Computed values

formula & space group & system & theory & remark & result & observed \\
\hline
scandium niobium tin germanide Sc4Nb4Sn3Ge & #107 & - & PET-OMAD-S (machine-learned potential) & - & formation energy -0.53 eV/atom & - \\
Hf2MoNi & P4/mmm & - & RPA@r2SCAN & - & formation energy -0.23 eV/atom & - \\
intermetallic Mg2AuIn & #123 & - & r²SCAN & doubtful & resistivity times mean free path, ρλ (in the basal plane) 9.345 10⁻¹⁶ Ω m² & - \\
intermetallic VMnAl & #107 & - & HSE06 & - & volume 12.5 Å³/atom & - \\
GaBNP & #156 & under 4 GPa & PBEsol & - & lowest optical phonon at the zone centre (negative if imaginary) 153.4 cm⁻¹; mean lattice thermal conductivity at 300 K 155.2 W/(m K); lattice thermal conductivity across the c axis at 300 K 181.8 W/(m K); lattice thermal conductivity along the c axis at 300 K 102.0 W/(m K); mean lattice thermal conductivity at 300 K with a single isotope of each element 166.2 W/(m K) & - \\
intermetallic Nd2Ir3Pt & #166 & - & r²SCAN & - & volume 18.7 Å³/atom & - \\
strontium palladium platinum oxide Sr2PdPtO6 & #149 & - & r2SCAN+D3(BJ) & - & hole mass (harmonic mean over directions) 2.500 m_e; highest zone-centre vibration of the computed cell 633.0 cm⁻¹; energy of mixing from SrPdO3 and SrPtO3 in the P6322 structure -2.041 meV/atom & - \\
AuIn2 & I4/mcm & - & TM & - & formation energy -0.16 eV/atom & AuIn2 (Fm-3m): formation enthalpy -18 kcal/mol, or -0.26 eV/atom (298.15 K) \\